Simulation summary

| compound | case | functional | remark | reaction threshold energy from thermochemistry at 0 K [eV] |
|---|---|---|---|---|
| the gas-phase dissociative ionization e⁻ + SnMe3(NC4H8) → SnMe2(NC4H8)⁺ + CH3 + 2 e⁻ | ligand: pyrrolidino | ωB97M-V//ωB97X-D3(BJ) | not checked against measurements | 8.77 |
| NiH⁺ + Br + 2e⁻ channel in electron ionization of gaseous NiHBr | - | B2GP-PLYP-D3(BJ)//ωB97X-D3(BJ) | not checked against measurements | 11.36 |
| polar dissociation of an isolated SnH2Cl2 molecule to SnHCl2⁺ and H⁻ by electron impact | - | PBE0-D3(BJ)//ωB97X-D3(BJ) | not checked against measurements | 10.56 |
| gas-phase dissociative electron attachment e⁻ + SiMe3(NC4H8) → SiMe2(NC4H8)⁻ + CH3 | ligand: pyrrolidino | ωB97M-V//ωB97X-D3(BJ) | not checked against measurements | 3.03 |
| gas-phase dissociative ionization e⁻ + EtNH2 → CH3CHNH2 + H⁺ + 2 e⁻ | parent molecule: ethylamine | PBE0-D3(BJ)//ωB97X-D3(BJ) | - | 17.32 |
| gas-phase dissociative ionization e⁻ + InMe3(C2H4) → InMe3⁺ + C2H4 + 2 e⁻ | - | r2SCAN-D4//ωB97X-D3(BJ) | not checked against measurements | 8.07 |
| gas-phase dissociative ionization e⁻ + 4-MeOC6H4NH2 → C6H6NO⁺ (SMILES Nc1ccc([O])cc1) + CH3 + 2 e⁻ | parent molecule: 4-methoxyaniline | B2GP-PLYP-D3(BJ)//ωB97X-D3(BJ) | this method's mean absolute error is over its lab check's limit | 9.38 |
| WO2⁺ + Br + 2e⁻ channel in electron ionization of gaseous WO2Br | - | r2SCAN-D4//ωB97X-D3(BJ) | not checked against measurements | 13.05 |